Calculated properties

DFT (r2SCAN) gives Pd5TlSe [P4/mmm, no. 123] (structure optimized with r2SCAN) a mean Fermi velocity vF of 4.64 ×10⁵ m/s.